Calculated properties

Compound; Space group; System; Method; Calculated energy gap [eV]
Rb2SeI4; I4/mmm; on the lattice of K2SeI4; DSH; 3.25
trigonal Pb₂NiF₆; P3̄; -; SCAN0; 6.85
tetragonal Nb₂MoZn; P4/mmm; -; HSE06; 0.00
monoclinic TaNb₂S₆H₃; Cm; -; HSE06+D3(BJ); 2.30
cubic SrAg₅; F4̄3m; -; HISS; 0.00
monoclinic PtSnSe₄; C2/m; -; HSE06+D3(BJ); 0.38
monoclinic Ge₂SSe₃; Pm; in the Hf₂SSe₃ lattice; rVV10; 0.00
rhombohedral Mg₅SSeTe₃; R3m; ε = +1.6% along [0001], all other strain components zero; MVS; 2.80
orthorhombic BaAu₂P₄; Fddd; -1% biaxial strain parallel to (010); HISS; 0.83
MgCd3SeTe3; Cm; -; mBJ; 1.83
Na3H2F; I4/mmm; -; HSE06; 5.04
hexagonal Pd₅In; P6̄m2; -; HSE06; 0.00